Calculated properties

compound; space group; method; remark; result
tetragonal La2IrPdAu; P4/nmm, tetragonal; r2SCAN; -; bulk modulus 88 GPa
hexagonal TiPH; P-6m2, hexagonal; r2SCAN; -; energy of formation -0.9 eV/atom
monoclinic ErIBr2; C2/m, monoclinic; HSE06; 4f levels left out; theoretical band gap 4.2 eV
Sc3ZrIn4; Pmma; r2SCAN; -; "largest spin moment within a sphere 0.64 μB; best other order less best altermagnet -17 meV per magnetic atom"
monoclinic CuMnRhO6; C2/c, monoclinic; r²SCAN+U; -; net moment 0.0 μB/atom
rhombohedral BaMg2Au4Al; R-3m, rhombohedral; r2SCAN; -; "states at the Fermi level per eV per atom of its element (Ba 5d) 0.85; states at the Fermi level per eV per atom of its element (Au 5d) 0.077; states at the Fermi level per eV per atom of its element (Al 3p) 0.58"
CuAgIn2; Amm2; r2SCAN; -; "permittivity at 633 nm (ε1) -20; permittivity at 633 nm (ε2) 21"
β-boracite (Mg3B7O13Cl); -; r2SCAN; -; energy of formation -2.7 eV/atom
tetragonal PdAl2; I4/mmm, tetragonal; r2SCAN; -; "plasma frequency 6.35 eV; rms Fermi velocity 10.5 ×10⁵ m/s; resistivity times mean free path 13.1 ×10⁻¹⁶ Ω m²; lowest plasma frequency 3.78 eV; highest plasma frequency 7.31 eV; resistivity times mean free path along best axis 10.0 ×10⁻¹⁶ Ω m²"
orthorhombic LaNbNi2Sn2; Pmn2_1, orthorhombic; r2SCAN; -; "energy above hull 52 meV/atom; cohesive energy 4.85 eV/atom; density 7.76 g/cm³; formation energy with spin-orbit coupling -0.488 eV/atom"
rhombohedral Cs3La3US8; R-3m, rhombohedral; r²SCAN+rVV10; -; "energy above hull 24 meV/atom; cohesive energy 5.15 eV/atom; density 4.30 g/cm³; formation energy with spin-orbit coupling -2.110 eV/atom"
Ruddlesden–Popper gadolinium titanium oxysulfide; -; r²SCAN shifted to the HSE06 gap; -; "theoretical onset above band gap 0.83 eV; onset of direct absorption at 10 per μm 3.65 eV; direct absorption at 589 nm 0.0076 per μm; efficiency of an ideal solar cell 0.5 μm thick by direct absorption 5.5 %"